gallium selenide (GaSe), freestanding sheet, under an in-plane biaxial strain of -2% by HSE06@PBE => calculated smallest direct gap 3.607 eV
Ni₄MnAl₃ (space group No. 229) by PBEsol (remark: doubtful: it includes the strain energy of another functional's geometry) => formation energy -0.51 eV per atom